According to PBE0-D3(BJ), the gas-phase reaction WOCl2 → WCl2 + O (remark: not checked against measurements; a ground state's spin is unsure) has a Δ_rH(298 K) of 716.2 kJ/mol and an entropy change on reaction at a temperature of 298 K and a pressure of 1 bar of 138 J/(mol K).
At the ωB97M-V//ωB97X-D3(BJ) level, the gas-phase ligand exchange SiCl4 + Si2H6 → SiHCl3 + SiH3SiH2Cl (remark: not checked against measurements) shows a Δ_rH(298 K) of 2.3 kJ/mol, a Gibbs free energy of reaction at 100 °C and 1 bar of -8.9 kJ/mol, a Gibbs free energy of reaction at 200 °C and 1 bar of -11.7 kJ/mol, a Gibbs free energy of reaction at 300 °C and 1 bar of -14.4 kJ/mol and a Gibbs free energy of reaction at 400 °C and 1 bar of -17.0 kJ/mol.
According to r2SCAN-D4//PBE0-D3(BJ), the gas-phase reaction Cr(iPr-amd)3 + H2O → Cr(OH)(iPr-amd)2 + HiPr-amd (iPr-amd: N,N'-diisopropylacetamidinato) (remark: not checked against measurements) has a ΔH_rxn at 298 K of 59.9 kJ/mol.
At the ωB97M-V//PBE0-D3(BJ) level, the gas-phase reaction Al(CH3)ClI → AlI + CH3Cl (remark: not checked against measurements) shows a Δ_rH(298 K) of 284.2 kJ/mol.
According to ωB97M-V//ωB97X-D3(BJ), the gas-phase protolysis RhH(CO)4 + HCl → RhCl(CO)4 + H2 (remark: this method missed its lab check on transition metals' reaction enthalpies) has a Δ_rH(298 K) of 6.1 kJ/mol, a Gibbs free energy of reaction at 100 °C and 1 bar of 13.9 kJ/mol, a Gibbs free energy of reaction at 200 °C and 1 bar of 15.9 kJ/mol, a Gibbs free energy of reaction at 300 °C and 1 bar of 17.7 kJ/mol and a Gibbs free energy of reaction at 400 °C and 1 bar of 19.4 kJ/mol.
According to CCSD(T)//PBE0-D3(BJ), the gas-phase reaction SiI3OC(CH3)(CHC(CH3)(O)) → SiI2OC(CH3)(CHC(CH3)(O)) + I has a Δ_rH(298 K) of 128.6 kJ/mol.
At the PW6B95-D3(BJ)//ωB97X-D3(BJ) level, the gas-phase reaction RuO4 + SiH3OH → RuO3(OSiH3)(OH) (second reactant: a molecular model of a lone silanol, in its smallest model; surface modeled: silica) (remark: not checked against measurements; a species has a lower, rearranged form) shows a Δ_rH(298 K) of 87.4 kJ/mol.
According to ωB97M-V//ωB97X-D3(BJ) (ωB97X-V for some structures), the gas-phase oxidative addition Ru(chd)(CO)2 + H2O → RuH(chd)(OH)(CO)2 (chd: 1,3-cyclohexadiene) (remark: this method missed its lab check on transition metals' reaction enthalpies; a species has a lower, rearranged form) has a Δ_rH(298 K) of 1.2 kJ/mol, a Gibbs free energy of reaction at 100 °C and 1 bar of 53.9 kJ/mol, a Gibbs free energy of reaction at 200 °C and 1 bar of 68.1 kJ/mol, a Gibbs free energy of reaction at 300 °C and 1 bar of 82.0 kJ/mol and a Gibbs free energy of reaction at 400 °C and 1 bar of 95.7 kJ/mol.